Computed values

At the r²SCAN level, Ni3CuN [Pm-3m] (elements: metals) shows an energy cost of the most favourable interchange of two atoms of different species of 0.84 eV.

According to r²SCAN, B2 CoAl (elements: metals) has an energy cost of the most favourable interchange of two atoms of different species of 2.98 eV.

According to r²SCAN, BaGeAs2 [#122] (elements: metals) has an energy cost of the most favourable interchange of two atoms of different species of 1.53 eV.

At the r²SCAN level, FeCo4Ga [#12] shows an energy cost of the most favourable interchange of two atoms of different species of 0.01 eV.

At the r²SCAN level, τ-MnAl [#123] shows an energy cost of the most favourable interchange of two atoms of different species of 1.10 eV.

At the r²SCAN level, Mn8Co13As8 [#119] (elements: metals) shows an energy cost of the most favourable interchange of two atoms of different species of 0.81 eV.

At the DFT-LDA level, Sr5Mg24Si18 [#65] (elements: metals) shows an energy cost of the most favourable interchange of two atoms of different species of 1.56 eV.

At the r²SCAN level, Li6Cu7 [#166] (elements: metals) shows an energy cost of the most favourable interchange of two atoms of different species of 0.16 eV.

According to r²SCAN, Bi6UO12 [R-3] (elements: metals) has an energy cost of the most favourable interchange of two atoms of different species of 1.63 eV.

According to r²SCAN, Pt2Ga3 [#164] (elements: metals) has an energy cost of the most favourable interchange of two atoms of different species of 1.69 eV.

According to r²SCAN, ThAgAsO [#166] has an energy cost of the most favourable interchange of two atoms of different species of 3.14 eV.

According to r²SCAN, AgZn3ScO5 [#160] (elements: metals) has an energy cost of the most favourable interchange of two atoms of different species of 1.25 eV.

At the r²SCAN level, Hf2N2Po [#71] (elements: metals) shows an energy cost of the most favourable interchange of two atoms of different species of 8.94 eV.

At the r²SCAN+rVV10 level, FrTh2As3 [#187] shows an energy cost of the most favourable interchange of two atoms of different species of 4.76 eV.

At the r²SCAN level, La3BiO3 [#12] (elements: metals) shows an energy cost of the most favourable interchange of two atoms of different species of 5.78 eV.

At the r²SCAN level, AgCuGa2O4 [#187] shows an energy cost of the most favourable interchange of two atoms of different species of 0.31 eV.

According to r²SCAN+U, LiNiVO4 [#13] has an energy cost of the most favourable interchange of two atoms of different species of 0.10 eV.

According to r²SCAN, KCuPtS3 [#193] has an energy cost of the most favourable interchange of two atoms of different species of 2.43 eV.

According to HSE06+D3, Mg5TeSe3S [#160] has an energy cost of the most favourable interchange of two atoms of different species of 7.56 eV.